Ti2PbSrO6 (I-42m) by RPBE (remark: doubtful) -> hole mass (harmonic mean over directions) 1.456 m_e, highest zone-centre vibration of the computed cell 759.0 cm⁻¹
ZnSnSSe (R3m), 2D sheet, 1-layer slab by rVV10 -> calculated band gap 1.73 eV
Mg3AuAg2Y3 (Amm2) by r²SCAN+rVV10 (remark: doubtful: it includes the strain energy of another functional's geometry) -> energy of mixing from YAgMg and YAuMg in the P-62m structure -0.583 meV/atom
Zr2HfCN2 (Immm) by PET-MAD-S 1.6 (machine-learned potential) -> volume 12.3 Å³ per atom